Computed values

Crystal & Symmetry & System & Theory & Remark & Result & experiment \\
\hline
BaNiSn$_2$(11$\bar{2}$0) surface & R$\bar{3}$m & 8.7 Å thick film & HSE & doubtful & density of states within about 0.2 eV of the Fermi level 0.409 states/eV per atom & - \\
baddeleyite titania & - & - & HSEsol & - & calculated widest gap near the Fermi level 3.719 eV; calculated gap between filled and empty levels 3.719 eV & TiO2 (phase not stated): band gap = 3.03 eV (300 K) \\